Computed values

With optB88-vdW, we obtain for TaNbMo₂Se₈ (Pmm2, #25) a density of states within about 0.4 eV of the Fermi energy of 0.382 states/eV per atom and a frequency of the highest optical mode at Γ in the computed cell of 321.4 cm-1.
With PBEsol, we obtain for a neutral Sr monovacancy in SrCuP (P6₃/mmc, #194) (24-atom cell) a density of states within about 0.4 eV of the Fermi energy of 0.214 states/eV per atom.
Calculations on an Al dopant on a Mo site (site 1 of 3) in NbMo₃S₈ (Pmm2, #25) (1 in 6) with r2SCAN+D3(BJ) (remark: doubtful) yield a density of states within about 0.4 eV of the Fermi energy of 0.426 states/eV per atom.
With PBEsol, we obtain for a Si dopant on an Al site (5-fold site) in BaAl₄ (I4/mmm, #139) (1 in 20) a density of states within about 0.4 eV of the Fermi energy of 0.319 states/eV per atom.
Calculations on TiSnS3Te (P3m1) with PBE+D3(BJ) yield a density of states within about 0.4 eV of the Fermi energy of 0.213 states/eV per atom.
Calculations on Pt substituting for Pd in Pd (Fm-3m) (1 in 27) with revPBE (remark: doubtful) yield a density of states within about 0.4 eV of the Fermi energy of 1.562 states/eV per atom.
Calculations on a Pb dopant on an In site in LuAu₂In (Fm3̄m, #225) (1 in 8) with r2SCAN yield a density of states within about 0.4 eV of the Fermi energy of 0.336 states/eV per atom.
With PW91, we obtain for Bi₃Ni₃S₈ (R3̄m, #166) a density of states within about 0.4 eV of the Fermi energy of 0.735 states/eV per atom.
Calculations on orthorhombic ZrRuP with LDA yield a density of states within about 0.4 eV of the Fermi energy of 0.552 states/eV per atom.
With PBE, we obtain for CoNiPt₂ (I4/mmm, #139) a density of states within about 0.4 eV of the Fermi energy of 1.259 states/eV per atom, a DOS spin polarization near EF of -47.95 % and a largest atomic spin magnetic moment of 1.958 μB.
With GFN1-xTB (tight binding), we obtain for a neutral C monovacancy (next to 3 Ge and 1 Si) in Ge₃Si₃C₂ (P3m1, #156) (32-atom cell) a density of states within about 0.4 eV of the Fermi energy of 0.233 states/eV per atom.
With PBEsol, we obtain for a Pd dopant on a Ni site (site 3 of 3) in PtNi₆ (R3̄m, #166) (4.17% Pd) a density of states within about 0.4 eV of the Fermi energy of 1.483 states/eV per atom and a DOS spin polarization near EF of -65.74 %.
Calculations on quaternary Heusler MnCoNiSn with revPBE yield a density of states within about 0.4 eV of the Fermi energy of 0.665 states/eV per atom, a DOS spin polarization near EF of -31.15 % and a largest atomic spin magnetic moment of 3.632 μB.
Calculations on a C dopant on a N site (next to 2 Ti and 4 Zr) in Zr₄Ti₄N₅ (P4̄m2, #115) (20% C) with LDA yield a density of states within about 0.4 eV of the Fermi energy of 0.591 states/eV per atom.
With PBE, we obtain for Zr2Au3In3 (P-4m2) a density of states within about 0.4 eV of the Fermi energy of 0.654 states/eV per atom.
Calculations on TaSiAs (P4/nmm, #129) with PBEsol yield a density of states within about 0.4 eV of the Fermi energy of 0.238 states/eV per atom.
With r2SCAN, we obtain for a neutral Mo-on-V antisite in VMoN2 (P-3m1) (36-atom cell) a density of states within about 0.4 eV of the Fermi energy of 0.463 states/eV per atom.
Calculations on a 2D sheet of HfTiTe₂Se₂ with AM05 yield a density of states within about 0.4 eV of the Fermi energy of 0.313 states/eV per atom.
With r2SCAN, we obtain for a neutral W-on-Ta antisite in Ta2NbWAl12 (Pmmm) (32-atom cell) a density of states within about 0.4 eV of the Fermi energy of 0.266 states/eV per atom.
With PBEsol, we obtain for a Ga dopant on a Si site (site 3 of 3) in Si₅C₃Ge₂ (Imm2, #44) (10% Ga) (remark: doubtful) a density of states within about 0.4 eV of the Fermi energy of 0.118 states/eV per atom.
Calculations on a S dopant on an As site (next to 6 Ir and 3 Sc) in ScIrAs (P6̄2m, #189) (16.7% S) with PBEsol yield a density of states within about 0.4 eV of the Fermi energy of 0.425 states/eV per atom.
Calculations on a Sc dopant on a Zr site in ZrTiSi₄ (Amm2, #38) (11.1% Sc) with PBE yield a density of states within about 0.4 eV of the Fermi energy of 0.271 states/eV per atom.
With WC, we obtain for SiSn (R3̄m, #166) (remark: doubtful) a density of states within about 0.4 eV of the Fermi energy of 0.250 states/eV per atom.
Calculations on a neutral Ca monovacancy in CaFeOS (P6₃mc, #186) (32-atom cell) with PBEsol (remark: not the ground state) yield a density of states within about 0.4 eV of the Fermi energy of 0.628 states/eV per atom, a DOS spin polarization near EF of -59.23 %, a M_tot per cell of 32.95 μB and a largest atomic spin magnetic moment of 2.939 μB.